{"formula": "HoAgTi2O6", "sg": "Pm", "xc": "r2SCAN", "E_f [eV atom⁻¹]": -3.01}
{"formula": "Li2Mg30Zn8O39", "sg": "P-4m2, No. 115", "xc": "r2SCAN", "net magnetic moment μ [Bohr magnetons per atom]": 0.00}
{"formula": "Ca6Lu2O9", "sg": "P-3m1", "xc": "r2SCAN", "V/N [Å^3/atom]": 13.6}
{"formula": "SrMgSbF", "sg": "R-3m, No. 166", "xc": "HSE06", "calculated minimum vertical gap between the valence and conduction bands [eV]": 1.99}
{"formula": "Zr5Al13Ge2", "sg": "C2/m, No. 12", "xc": "r2SCAN", "bulk modulus B [GPa]": 112}
{"formula": "Mg3PtSi4P8", "sg": "P-4, No. 81", "xc": "r2SCAN", "calculated density [g cm⁻³]": 3.24, "cohesive energy per atom [eV atom⁻¹]": 3.98}
{"formula": "Cu2InGaS4", "sg": "I-4", "xc": "r²SCAN+rVV10", "calculated density [g cm⁻³]": 4.65, "formation energy with respect to competing phases [meV per atom]": 4, "cohesive energy per atom [eV atom⁻¹]": 3.95}
{"formula": "NaSr3SiS3", "sg": "Pban, No. 50", "xc": "HSE06", "calculated band gap [eV]": 1.53}
{"formula": "Zn2SiS4", "sg": "C2", "case": "neutral Zn vacancy", "xc": "r2SCAN", "total magnetic moment difference (cell with one vacancy minus perfect cell) [μ_B]": 0.00}
{"formula": "NiHf7Ge16O48", "sg": "P2, No. 3", "xc": "r2SCAN", "net magnetic moment μ [Bohr magnetons per atom]": 0.00}
{"formula": "Y5Si4", "sg": "Pnma", "case": "(010) surface", "xc": "LDA", "surface energy per unit area [J/m2]": 1.34}
{"formula": "Sc15N17", "sg": "P4/mmm, No. 123", "xc": "r²SCAN+rVV10", "calculated density [g cm⁻³]": 4.05, "formation energy with respect to competing phases [meV per atom]": 43, "cohesive energy per atom [eV atom⁻¹]": 6.60}
{"formula": "Lu2BiScS6", "sg": "C2/m", "xc": "r²SCAN+rVV10", "V/N [Å^3/atom]": 24.1}
{"formula": "Ti4WGe3", "sg": "I4/mcm", "case": "(112) surface", "xc": "r2SCAN", "surface energy per unit area [J/m2]": 2.09}
{"formula": "RhTaO4", "sg": "P2", "xc": "r2SCAN", "E_f [eV atom⁻¹]": -2.17}
{"formula": "Cu", "xc": "r2SCAN", "net magnetic moment μ [Bohr magnetons per atom]": 0.00}